Calculated properties

r2SCAN+rVV10//rev-vdW-DF2 predicts that the reaction SiH3N(CH3)2* → SiH2N(CH3)2* + H* on Si-terminated PtSi(011) (axes b < a < c) precovered with 3.8 PF3 per nm² (1.58 nm² of surface per periodic cell) (remark: the same calculation in rev-vdW-DF2 missed its lab check on clean surfaces' barriers; counts from the reactant's rearranged layer) has a transition-state destabilization relative to the clean surface, both energies referenced to the gas (positive = less stable) of 0.45 eV.